Q: What does r2SCAN give for RbLiHfS3 (space group Cmcm)?
A: The volume is 23 Å³/atom.

Task: estimate the r2SCAN+U+rVV10 result for CsCu2TcBr8 (space group C2/m).
Answer: volume 29 Å³/atom

Task: estimate the r2SCAN result for NiPt6Cu2 (space group Fmmm).
Answer: volume 14 Å³/atom

Q: What does r2SCAN+rVV10 give for RbNa2Sn2I7 (space group Imm2)?
A: The volume is 40 Å³/atom.